Calculated properties

[rev-vdW-DF2] SiH2Br2 adsorbed on Si-terminated t-WSi2(112): length of the longest Br-Si bond within the adsorbed species = 2.24 Å, length of the longest Si-H bond within the adsorbed species = 1.49 Å
[rev-vdW-DF2] Si-terminated C49-TiSi2(021) slab (cell edges a < c < b) with adsorbed SiBr2I2 (remark: some starts fell apart, so it may be short-lived): length of the longest Br-Si bond within the adsorbed species = 2.23 Å, Si–I bond length in the adsorbate = 2.46 Å
[rev-vdW-DF2] SiHBr3 adsorbed on the Si-terminated NbSi2(10-12) surface (remark: some starts fell apart, so it may be short-lived): length of the longest Br-Si bond within the adsorbed species = 2.22 Å, Si–H bond length in the adsorbate = 1.51 Å